Calculated properties

Au2ScYGe2 (P3m1, no. 156) / rSCAN (remark: doubtful: the average over energy may be far from the value at the Fermi level itself, and can even change the other way) / density of states within about 0.2 eV of the Fermi energy 0.318 states/eV per atom
ScIn2Al (P4/mmm) / r2SCAN / density of states within about 0.2 eV of the Fermi energy 0.425 states/eV per atom / Drude ħω_p (rms average over x, y and z) 5.874 eV / free-carrier plasma energy in the ab plane 5.991 eV / free-carrier plasma energy in the c direction 5.631 eV / direction-averaged resistivity scaling figure of merit (ρ0λ) 12.65 10⁻¹⁶ Ω m² / ab-plane ρ × λ 12.14 10⁻¹⁶ Ω m²
AlNi3Ti2 (P4/mmm, no. 123) / r2SCAN / density of states within about 0.2 eV of the Fermi energy 0.959 states/eV per atom / G_Hill 39.64 GPa / isotropic Young's modulus in the Voigt–Reuss–Hill (VRH) scheme 110.4 GPa / stiffness matrix element C11 180.6 GPa / stiffness matrix element C12 165.1 GPa / stiffness matrix element C13 155.4 GPa
BaCdCuAs2 (I-4m2) / HSE06 / density of states within about 0.2 eV of the Fermi energy 0.370 states/eV per atom / G_Hill 20.52 GPa / isotropic Young's modulus in the Voigt–Reuss–Hill (VRH) scheme 54.52 GPa / stiffness matrix element C11 96.99 GPa / stiffness matrix element C12 31.82 GPa / stiffness matrix element C13 42.24 GPa
CdPt3 (Cmmm, no. 65), at the lattice parameters of Pt3In / r2SCAN+SOC / density of states within about 0.2 eV of the Fermi energy 0.735 states/eV per atom / average vF 4.165 10⁵ m/s
PdCoAs (F-43m, no. 216) / PBEsol+SOC / density of states within about 0.2 eV of the Fermi energy 0.831 states/eV per atom
Ba2N2H (C2/c, no. 15) / MVS / density of states within about 0.2 eV of the Fermi energy 0.400 states/eV per atom
Ni7Co (Fm-3m, no. 225), at the lattice parameters of CoIr7 / r2SCAN / density of states within about 0.2 eV of the Fermi energy 0.839 states/eV per atom / spin polarisation near the Fermi level -58.29 % / maximum spin magnetic moment on a single atom 2.074 μ_B
Cu3AsTe4 (P-43m, no. 215), under 0.5 GPa pressure / r2SCAN / density of states within about 0.2 eV of the Fermi energy 0.420 states/eV per atom
B3GaP4 (P3m1) / r2SCAN / density of states within about 0.2 eV of the Fermi energy 0.058 states/eV per atom
Hf3MgC (Pm-3m, no. 221) / LDA / density of states within about 0.2 eV of the Fermi energy 0.443 states/eV per atom / G_Hill 101.0 GPa / isotropic Young's modulus in the Voigt–Reuss–Hill (VRH) scheme 247.1 GPa / stiffness matrix element C11 322.2 GPa / stiffness matrix element C12 62.12 GPa / stiffness matrix element C44 85.26 GPa
ZnPtTi4 (Cmmm, no. 65) / HSE06 / density of states within about 0.2 eV of the Fermi energy 0.637 states/eV per atom / G_Hill 51.00 GPa / isotropic Young's modulus in the Voigt–Reuss–Hill (VRH) scheme 137.4 GPa / Poisson's ratio (Voigt–Reuss–Hill average) 0.347 / polycrystalline longitudinal sound velocity 5.268 km/s / transverse sound velocity vt of the polycrystalline aggregate 2.548 km/s
TiIn (P4/mmm) / HSE06 / density of states within about 0.2 eV of the Fermi energy 0.509 states/eV per atom / average vF 5.428 10⁵ m/s
Nb3TaCN3 (P4mm, no. 99) / PBEsol / density of states within about 0.2 eV of the Fermi energy 0.404 states/eV per atom / G_Hill 164.0 GPa / isotropic Young's modulus in the Voigt–Reuss–Hill (VRH) scheme 422.1 GPa / stiffness matrix element C11 562.7 GPa / stiffness matrix element C12 302.5 GPa / stiffness matrix element C13 170.1 GPa
SnNb2S3Se3 (P3m1, no. 156) / r2SCAN+D3(BJ) / density of states within about 0.2 eV of the Fermi energy 0.476 states/eV per atom
SnCd4S4Te (R3m, no. 160) / revTPSS / density of states within about 0.2 eV of the Fermi energy 0.118 states/eV per atom
Ge7C (Amm2, no. 38), under biaxial strain of +0.8% in the (001) plane / LDA / density of states within about 0.2 eV of the Fermi energy 0.101 states/eV per atom / energy relative to the unstrained structure 1.184 meV atom⁻¹ / average of the two in-plane principal stresses (tension taken as positive) 1.209 GPa
CaMg6In2 (P4/mmm) / PBEsol / density of states within about 0.2 eV of the Fermi energy 0.449 states/eV per atom
WC-type TaC (P-6m2) / PBEsol / density of states within about 0.2 eV of the Fermi energy 0.813 states/eV per atom / average vF 3.738 10⁵ m/s
Lu3AsS2 (P-3m1, no. 164) / BEEF-vdW / density of states within about 0.2 eV of the Fermi energy 0.360 states/eV per atom
AlPt4Ba (F-43m, no. 216) / HSE06 / density of states within about 0.2 eV of the Fermi energy 0.263 states/eV per atom
GaIr2Mn (Fm-3m, no. 225) / HSE06 / density of states within about 0.2 eV of the Fermi energy 0.282 states/eV per atom / spin polarisation near the Fermi level 50.74 % / maximum spin magnetic moment on a single atom 4.107 μ_B
La3Sb2Te (P-3m1, no. 164) / HSE12 / density of states within about 0.2 eV of the Fermi energy 0.286 states/eV per atom
Zr4CN3 (I4/mmm, no. 139) / LDA / density of states within about 0.2 eV of the Fermi energy 0.288 states/eV per atom
Ta2VGeSi5 (C2) / PBEsol / density of states within about 0.2 eV of the Fermi energy 0.423 states/eV per atom / G_Hill 144.2 GPa / isotropic Young's modulus in the Voigt–Reuss–Hill (VRH) scheme 344.0 GPa / Poisson's ratio (Voigt–Reuss–Hill average) 0.193 / polycrystalline longitudinal sound velocity 6.780 km/s / transverse sound velocity vt of the polycrystalline aggregate 4.181 km/s
Cu5YAs (P4/mmm, no. 123) / HISS / density of states within about 0.2 eV of the Fermi energy 0.290 states/eV per atom
AgLu2C (R-3m, no. 166) / AM05 / density of states within about 0.2 eV of the Fermi energy 0.834 states/eV per atom / average vF 3.350 10⁵ m/s
In2AuTi (P4/mmm, no. 123) / r2SCAN+rVV10 / density of states within about 0.2 eV of the Fermi energy 0.540 states/eV per atom / average vF 4.475 10⁵ m/s
TiGe (P4/mmm) / PBEsol / density of states within about 0.2 eV of the Fermi energy 0.792 states/eV per atom
CoLaSi2 (Cmcm, no. 63) / HSE06 / density of states within about 0.2 eV of the Fermi energy 0.291 states/eV per atom / spin polarisation near the Fermi level -33.87 % / maximum spin magnetic moment on a single atom 1.773 μ_B
SrZrAu2 (P4/mmm) / r2SCAN / density of states within about 0.2 eV of the Fermi energy 0.808 states/eV per atom / average vF 3.702 10⁵ m/s
Pd5Ge (C2/m, no. 12), at the lattice parameters of Ni5Ge / BEEF-vdW / density of states within about 0.2 eV of the Fermi energy 0.592 states/eV per atom